Computed values

Formula, Functional, Remark, Activation barrier from the adsorbed reactant [eV]
*CH3CH2CH2CH → *CH3CH2CH2C + *H over Ru(10-11), rev-vdW-DF2, this method missed its lab check, 0.17
*CH3NHC → *CH3NC + *H over Mo(110), optB88-vdW//rev-vdW-DF2, the same calculation in rev-vdW-DF2 missed its lab check, 1.07